DFT results

When interstitial O in rhombohedral antimony telluride is calculated with r2SCAN+rVV10 with HSE06 band edges (remark: an unsure finite-size correction; a lower state may be missing; spin-orbit coupling matters here, and is left out; this method missed its lab check), the transition level above valence band (0/-2) is 0.04 eV and the transition level below conduction band (0/-2) is 0.39 eV.